In5Sn7 (Pmm2) / DFT-r2SCAN / nearest neighbours (Sn–Sn): 3.25 Å / nearest neighbours (In–Sn): 3.28 Å